At the r2SCAN with HSE06 band edges level, interstitial Ba in barium strontium oxide Ba₅SrO₆ in C2/m (remark: further charges may be stable) shows a (1+/0) thermodynamic transition level above the valence band edge of 3.48 eV and a (1+/0) thermodynamic transition level below the conduction band edge of 0.00 eV. At the r²SCAN level, the (001) surface plane of strontium phosphide SrP₃ in C2/m (Sr termination above 3 P) shows an average surface stress (fxx + fyy)/2 (positive in tension) of -0.4 N/m. According to HSE, interstitial O in YSc3O6 in P21/m (remark: further charges may be stable) has a (0/2−) thermodynamic transition level above the valence band edge of 2.39 eV and a (0/2−) thermodynamic transition level below the conduction band edge of 1.88 eV. At the r2SCAN with HSE06 band edges level, interstitial H in rubidium gallium chromium oxide RbGaCr₂O₈ in C2/m shows a no-phonon line energy for hole trapping by the defect in charge state 0 of 2.24 eV, a Franck–Condon relaxation energy on hole trapping by the 0 charge state of 0.93 eV, an Eem (radiative h⁺ capture, initial charge 0) of 1.32 eV and a free-to-bound emission linewidth at 300 K (hole capture in charge state 0) of 0.70 eV. At the r2SCAN+U level, a configurationally random alloy of CaV₀.₅Ti₀.₅O₃ in Pnma shows a mean nearest-neighbour V–O distance of 1.94 Å and a mean nearest-neighbour Ti–O distance of 1.96 Å. According to HSE, Ga on Al's site next to Mg on Al's site in wurtzite AlN in P63mc has an Eb (Fermi level at the valence band maximum, positive = bound) of 0.02 eV, an Eb (Fermi level in the middle of the gap, positive = bound) of -0.02 eV, an Eb (Fermi level at the conduction band minimum, positive = bound) of -0.02 eV and an Eb (neutral defects, positive = bound) of 0.02 eV. At the r²SCAN level, the (110) surface plane of tin phosphide SnP in I4mm (SnP termination above SnP) shows a surface energy per unit area of 0.50 J/m2. At the r²SCAN level, a dilute Sb impurity in cubic Laves phase LaAl₂ in Fd3̄m (remark: it replaces Al) shows a ΔH_soln (at solute saturation) of 1.45 eV and a solute-induced volume change of 9.4 Å³ per solute atom. At the r²SCAN level, a defect pair of Ti replacing Hf and S replacing O in baddeleyite-type HfO₂ shows an Eb (S_O[4+] + Ti_Hf[0] → (S_O-Ti_Hf)[4+], positive = bound) of 1.47 eV, an Eb (S_O[2+] + Ti_Hf[0] → (S_O-Ti_Hf)[2+], positive = bound) of 0.73 eV, an Eb (S_O[0] + Ti_Hf[0] → (S_O-Ti_Hf)[0], positive = bound) of 0.67 eV, an Eb (S_O[0] + Ti_Hf[1−] → (S_O-Ti_Hf)[1−], positive = bound) of 0.65 eV and an Eb (S_O[0] + Ti_Hf[2−] → (S_O-Ti_Hf)[2−], positive = bound) of 0.75 eV. According to r²SCAN, a dilute Nb impurity in intermetallic YPd₅Al₂ in I4/mmm (remark: it replaces Y) has a ΔH_soln (at solute saturation) of 0.29 eV and a solute-induced volume change of -8.2 Å³ per solute atom. According to r2SCAN with HSE06 band edges, La replacing Sr in strontium titanium nitride SrTiN₂ in P4/nmm (remark: further charges may be stable; Its formation energy is below zero at every Fermi level, so either the crystal takes up this defect in bulk, or a competing phase that would limit it isn't listed) has a (1+/0) thermodynamic transition level above the valence band edge of 1.95 eV and a (1+/0) thermodynamic transition level below the conduction band edge of 0.01 eV. At the r²SCAN level, a neutral vacant Sr site in intermetallic SrCa₆Ir in C2/c (strontium-rich environment) shows an E_f of 0.87 eV.